## Cl at the asymmetric 52.2° grain boundary (3 -4 0)/(2 -11 10) (Σ75) in fcc Cu, lowest arrangement found, 4.17 solute atoms per nm²
r²SCAN + Landauer transport results
remark: this method missed its lab check on pure metals' clean boundaries; the solute changed the boundary's structure
segregation-induced change in GB specific resistance: 0.608 fΩ m²
resistance–area product (RA): 0.804 fΩ m²
⟨R⟩, average electron reflection probability: 48.4 %
ballistic Landauer conductance per unit area: 0.6025 ×10¹⁵ S/m²

## the gas-phase reaction MoEt6 + NH3 → MoEt5(NH2) + C2H6
r²SCAN-D4//PBE0-D3(BJ) results
remark: not checked against measurements
reaction enthalpy at 298 K: -90.4 kJ/mol

## organosilicate glass (SiCOH) with one methyl group to each Si (modelled as Si22C22O33H66), one Ar atom, at one cell's bottleneck, centred 1.87 Å from the nearest atom of the undisturbed glass, closest contact Ar to H 2.63 Å
r²SCAN+rVV10 results
remark: not checked against measurements; the glass is a bond-switching model
percolation barrier for permeation through the glass, measured from the free gas: 0.14 eV
bottleneck energy of the easiest diffusion path through the glass, relative to the most stable site: 0.32 eV
ZPE correction to the activation energy of permeation: 0.01 eV

## clean (110) surface of molybdenum, 1,3-dimethylimidazol-2-ylidene adsorbed, simulation cell cross-section 1.12 nm²
optB88-vdW//r²SCAN+rVV10 results
remark: not checked against measurements
molecular adsorption energy, E(surface + molecule) − E(surface) − E(molecule): -3.25 eV

## alpha-Al2O3 (R-3c), Hf on Al's site next to interstitial H, charge -1, C1 but nearly C3 symmetry, atom: the defect's H, with 1 Al, 1 Hf and 2 O as neighbours
r2SCAN results
highest local vibrational mode (LVM) frequency with only this atom allowed to move: 2354 cm-1
second-highest vibrational wavenumber from the single-atom partial Hessian (all other atoms frozen): 1173 cm-1
ν̃_E (softest axis, all other atoms fixed): 1149 cm-1

## amorphous-phase MgAl2O4, reaction Al-O + H2O → Al-OH + H-O of one molecule with one Al-O bond, single site chosen for a low-energy product: bond length 1.75 Å, Al under attack bound to 4 O, departing O bound to 2 Al and 1 Mg with angles of 96° and 132° to that bond
PBE0-D3(BJ) on r²SCAN+rVV10 geometries results
remark: a learned potential made the glass; the molecule falls apart with no barrier; the attacked bond doesn't fully break
calculated Γ–Γ gap of the periodic cell in the product configuration: 6.19 eV

## wurtzite GaN with 33.3% Sb on the cation sublattice, zero stress, one Ga32Sb16N48 special quasirandom structure (SQS), single-domain
r²SCAN+rVV10 results
remark: functionals disagree widely
e33^clamped-ion: -0.86 C m⁻²
ion-relaxation contribution to e33: -0.70 C m⁻²

## H-covered 3C-SiC(001)-2×1, band of the Si-H stretch of SiH bonded to two C and Si (one mode per cell) at the reacting site after the step CH3(g) + H* → CH4(g) (at a surface Si atom), 1.5 nm² cell
r²SCAN+rVV10 results
remark: the product may have lower forms
harmonic vibrational frequency: 2169 cm-1
anharmonic wavenumber estimated from a Morse potential: 2090 cm-1
harmonic frequency ω of the deuterated analog (D for H): 1560 cm-1

## pristine ruthenium (0001) substrate, O atom (bonded to H and C, and to Ru of the surface; donating an H bond to O) of intact adsorbed hexafluoroacetylacetone (enol), adsorption density 0.99 nm⁻²
r²SCAN+rVV10 results
bond distance R(O–H): 1.01 angstrom
bond distance R(O–C): 1.42 angstrom
adsorbate–surface O–Ru bond length: 2.32 angstrom
H-bond distance between its own H and the accepting O atom: 1.60 angstrom
Δz above the uppermost heavy atom of the adsorbate-free surface: 2.2 angstrom

## OH/NH-covered β-Si3N4(0001), with 6.0 OH nm⁻² and 6.0 NH nm⁻², reaction O-H* + MoO2(acac)2 → O-MoO2(acac)* + Hacac (MoO2(acac)2 = bis(acetylacetonato)dioxomolybdenum), 1.50 nm² supercell, gas pressure 10 Pa
transition-state theory on HSE06-D3(BJ)//r²SCAN+rVV10 results
remark: not checked against measurements; the slab has a lower form
kB T² d ln k_des/dT for the gaseous product at 250 °C: 0.47 eV
base-10 logarithm of the product desorption rate constant in s⁻¹ at 250 °C: 13.0

## chlorinated monoclinic HfO2(-111), with 2.3 terminal Cl and 6.9 bridging Cl per nm², etch step *HfCl3 + HF(g) → *HfCl3-F + H (on 1 O) (HF splitting its H-F bond), 1.31 nm² cell
ωB97M-V//r²SCAN+rVV10 results
remark: not checked against measurements; includes the strain of a crowded layer
forward activation barrier starting from the adsorbed reactant: 1.16 eV
saddle-point energy relative to the separated reactants: 0.82 eV
reverse activation energy: 0.39 eV

## orthorhombic TiSi2 (titanium disilicide) (Fddd), O on Si's site at the stacking fault on (001), R = 1/4[110], b < a < c setting
RPBE on r²SCAN geometries results
remark: not checked against measurements; the reference site may not be converged; a lower structure may be missing
segregation energy at the site closest to the fault plane (negative = bound): -0.192 eV

## fluorinated silicate glass (SiOF) containing 7 at.% F (Si36F8O68 cell), one N2 molecule, bottleneck of one cell, ring = 11 Si + 11 O, d(bottleneck center–nearest atom) = 2.09 Å in the unperturbed host, guest–host d_min = 2.66 Å for N···O
PBE0-D3(BJ) on r²SCAN+rVV10 geometries results
remark: not checked against measurements; the glass is a bond-switching model
percolation barrier for permeation through the glass, measured from the free gas: 0.62 eV
bottleneck energy of the easiest diffusion path through the glass, relative to the most stable site: 0.86 eV

## reaction Ti(CH2)* → Ti* + CH2* on Al-terminated γ-TiAl(110)
harmonic transition-state theory on RPBE//rev-vdW-DF2 results
remark: the saddle has no imaginary mode on a rigid slab; the barrier may be too low, as DFT didn't follow the whole path
log10 k_fwd (s⁻¹) at 200 °C: 3.3
log10 k_fwd (s⁻¹) at 300 °C: 5.0
log10 k_fwd (s⁻¹) at 400 °C: 6.2
log10 of the reverse rate coefficient in s⁻¹ per surface site at 300 °C, for unit coverages of the reacting species: 8.1

## sulfur on W sites in the tetragonal WSi2(110) / Ta-terminated WC-type TaN(0001) coincidence interface, 1 solute per 0.71 nm², 4:9 surface unit cell match, twist angle 0.2°, TaN strain 3.1% and 2.3%
RPBE results
remark: the same calculation in r2SCAN missed its lab check; an idealized interface, with no sites tried inside the TaN; the conductor would break within itself first
Rice-Wang strengthening energy per solute atom (positive = strengthening, negative = embrittling), solute remaining on the WSi2 surface: -3.15 eV

## [In(C10H12N2O8)(H2O)2]- in aqueous media, dodecahedral, singlet, ligand bound by 2 amine N and 4 carboxyl O; ligand, in any protonation state: ethylenediaminetetraacetate
ωB97M-V/SMD//B3LYP-D4 with no outer waters results
HOMO energy level (E_HOMO): -9.474 eV
LUMO energy (may be a diffuse state): 0.500 eV
gas-to-solution transfer energy (continuum solvent model): -334.7 kJ/mol
dipole moment (origin at the center of mass): 6.09 D

## amorphous-phase Zr2Al2O7, reaction Zr-O + HF → Zr-F + H-O of one molecule with one Zr-O bond, site: one bond selected for low TS energy, length: 2.03 Å, attacked Zr neighbours: 7 O, leaving O neighbours: 1 Al + 2 Zr, angles to the bond at O: 104°, 129°
r²SCAN on r²SCAN+rVV10 geometries results
remark: the same calculation in r2SCAN+rVV10 missed its lab check on reaction energies; a learned potential made the glass; other bonds change too; the search is unsure in glasses with a metal; the molecule falls apart with no barrier; the attacked bond doesn't fully break
product-state energy with the free molecule plus empty glass as the zero of energy (negative = more stable): -0.68 eV

## gaseous tris(ethylcyclopentadienyl)yttrium (Y(EtCp)3), C atom (bonded to H, 2 C and Y; C-C 1.41 Å, C-Y 2.73 Å; one of 6 alike), isolated, in vacuum
r²SCAN on r²SCAN+rVV10 geometries results
Q_Bader of C (ground state): -0.19 e
atoms-in-molecules (AIM) charge on C with the core vacancy present and its charge counted: -1.26 e

## methylated amorphous SiO2 (a model of SiOCH), with 2.8 Si-CH3 and 1.4 OH per nm², tricarbonyl(1,3-cyclohexadiene)ruthenium adsorbed, 1.45 nm² cell
HSE06-D3(BJ)//r²SCAN+rVV10 results
remark: not checked against measurements; one patch of a glass that a learned potential made; the slab may have a lower form
molecular adsorption energy, E(surface + molecule) − E(surface) − E(molecule): -0.74 eV

## [Cu(H2O)4]^+ + C2O4^2- = [Cu(C2O4)(H2O)]^- + 3 H2O (aqueous), ligand, in any protonation state: oxalate
PBE0-D3(BJ)/SMD//B3LYP-D4 with 12 explicit outer waters results
remark: the same calculation in ωB97M-V/SMD missed its lab check; the method's mean absolute error on like measurements is 2.2 log units
base-10 logarithm of the binding constant K at 25 °C: 3.9

## pseudomorphic Pt on bare ZrN(100)
r²SCAN+rVV10 results
biaxial misfit strain relative to the film's own fcc (100) plane (tensile positive): 16.6 %
epitaxial strain relative to bcc (100) at the same volume per atom (positive = tensile): 3.9 %

## sulfur–niobium neutral-atom pair in isolation, lowest state found, E(AB) − E(A) − E(B)
scalar-relativistic r²SCAN results
remark: not checked against measurements
potential energy of interaction with the atoms 0.2 Å apart: 11819.4 eV
potential energy of interaction with the atoms 0.25 Å apart: 7232.6 eV
potential energy of interaction with the atoms 0.3 Å apart: 4736.6 eV
potential energy of interaction with the atoms 0.35 Å apart: 3291.1 eV
potential energy of interaction with the atoms 0.4 Å apart: 2362.0 eV
potential energy of interaction with the atoms 0.45 Å apart: 1686.0 eV

## amorphous InGaZnO4, interstitial H (charge 0; as H on metal; nearest metals Zn at 1.7 Å, In at 2.1 Å, In at 2.7 Å, In at 3.1 Å and Ga at 3.3 Å)
LAK on r²SCAN geometries results
remark: not checked against measurements; a learned potential made the glass; the structure isn't a minimum in HSE06; this form is never the stable one in HSE06
standard deviation of the full EPR spectrum due to In, Ga and H hyperfine splittings: 24.4 mT
rms EPR linewidth ΔB_rms (whole pattern, In, Ga and H hyperfine structure, top-contributing nucleus left out): 18.4 mT
normalized participation ratio of the spin density (~170-atom cell): 0.042

## amorphous oxide with a metal composition of In:Ga:Zn = 2:1:1, Zn atom (bonded to 4 O at 1.89 to 2.20 Å), defect-free, melt-quenched sample 4
r2SCAN results
remark: such values missed their lab check; a learned potential made the glass
electric quadrupole interaction constant C_Q(⁶⁷Zn): 27.9 MHz
η (EFG): 0.83